Computed values

crystal & space group & system & functional & volume [Å³ per atom] \\
\hline
In0.1Sc0.9TaO4 & P2/c & random alloy & DFT (r2SCAN) & 12 \\
PbInBr3 & P21/m & - & r2SCAN+rVV10 & 35 \\
FePtTe4 & P2/m & - & r2SCAN+rVV10 & 25 \\
Na4Pt3TiO8 & C2/m & - & DFT (r2SCAN) & 12 \\